First-principles data

Q: What does r2SCAN+rVV10 give for trigonal Ba₂As (space group P3̄m1, No. 164)?
A: The modulus of rigidity is 4 GPa and the Young's modulus of elasticity is 12 GPa.

Task: estimate the DFT (PBEsol) result for YTh2C6 (space group C2/c).
Answer: modulus of rigidity 51 GPa and Young's modulus of elasticity 133 GPa